First-principles data

According to r²SCAN+D3(BJ), Hg3As2Br2 (space group P-1, No. 2) has a hole effective mass (harmonic mean over directions) of 0.277 m_e and a maximum phonon frequency at Γ (simulation cell) of 244.6 cm^-1. At the LDA level, ScTaO4 (scandium tantalate) (space group I41md, No. 109) shows a hole effective mass (harmonic mean over directions) of 2.027 m_e.